Q: What does HSE06 ΔSCF give for a Si atom (bonded to 4 Si at 2.35 to 2.37 Å; 3.3 Å from the defect's centre; 4.6 Å into the Si from the interface) at interstitial H (charge +1; 1.4 Å into the Si from the interface) in a stack of Si(110)–SiO₂ interface (remark: atoms' shifts narrowly missed their lab check; one small model of the interface; the frozen core made Si's shifts 12% too large in test molecules)?
A: The core-level Si 2p binding-energy shift (relative to the mean line inside the Si without the defect) is 0.58 eV.

Q: What does r2SCAN ΔSCF give for a H–C defect pair (Hᵢ–C_Si) in diamond cubic Si (charge -1, atom: Si with 1 C at 1.96 Å and 3 Si at 2.34 to 2.41 Å, 2.0 Å from the defect) (remark: such values missed their lab check; one k-point can split like atoms by about 0.3 eV; the frozen core may make Si's shifts 10 to 20% too large)?
A: The core-level Si 2p binding-energy shift (relative to the perfect crystal) is 0.22 eV, the initial-state part of the Si 2p shift (relative to the perfect crystal) is 0.18 eV and the final-state (screening) part of the Si 2p shift (relative to the perfect crystal) is 0.04 eV.